{"formula": "Ti₂₃PdIr₈", "sg": "#119", "xc": "HSEsol", "density of states within about 0.4 eV of the Fermi energy [states/eV per atom]": 0.828}
{"formula": "stannite MgCu₂SnSe₄", "xc": "TASK", "calculated largest energy gap near the Fermi level [eV]": 0.934, "calculated electronic gap between occupied and empty levels [eV]": 0.586}
{"formula": "Y₂ScGaN", "sg": "#123", "case": "neutral Ga-on-N antisite defect, 30-atom cell", "xc": "DFT-PBEsol", "density of states within about 0.4 eV of the Fermi energy [states/eV per atom]": 0.559}
{"formula": "PtNiGe2", "sg": "P21/m", "xc": "DFT (r2SCAN)", "lattice parameter along the a axis [Å]": 5.458, "cell length b [Å]": 3.602, "cell length c [Å]": 6.064, "angle β between the conventional lattice vectors a and c [°]": 90.01}
{"formula": "Pb₆S₂SeTe₃", "sg": "#5", "xc": "hybrid DFT (HSE06)", "calculated largest energy gap near the Fermi level [eV]": 0.915, "calculated electronic gap between occupied and empty levels [eV]": 0.915}
{"formula": "La₂O", "sg": "#123", "case": "neutral H at an interstitial site, 24-atom cell, La-rich", "xc": "DFT (r2SCAN)", "E_f [eV]": -0.7}
{"formula": "LiNd₂O₃H", "sg": "#71", "case": "(010) facet, 5.5 Å film", "xc": "DFT (r2SCAN)", "largest single-site spin moment (m_max) [μB]": 2.918}
{"formula": "Nb₄Pt₅Sn₅", "sg": "#1", "case": "substitutional Zn impurity at the Pt site (7-fold site), 1 in 10", "xc": "DFT (r2SCAN)", "lattice parameter along the a axis [Å]": 6.262, "cell length b [Å]": 7.615, "cell length c [Å]": 7.585, "doped-site bond distance d_avg, averaged over the 7 nearest neighbours [Å]": 2.689, "relative change in volume per atom [%]": 0.148}
{"formula": "BaCuO₆I", "sg": "#149", "case": "neutral Li at an interstitial site, 54-atom cell", "xc": "N12", "calculated largest energy gap near the Fermi level [eV]": 0.375, "calculated electronic gap between occupied and empty levels [eV]": 0.000}
{"formula": "Pd₃SbO₈", "sg": "#166", "case": "neutral O interstitial, 24-atom cell", "xc": "DFT-PBEsol", "density of states within about 0.4 eV of the Fermi energy [states/eV per atom]": 0.435}
{"formula": "Ag4Cu4PO5", "sg": "C2", "case": "far pair", "xc": "AM05", "density of states within about 0.4 eV of the Fermi energy [states/eV per atom]": 0.298}
{"formula": "AgCu2PSe4", "sg": "I-42m", "case": "(100) surface, 11.4 Å film", "xc": "N12-SX", "CBM depth below vacuum [eV]": 3.9}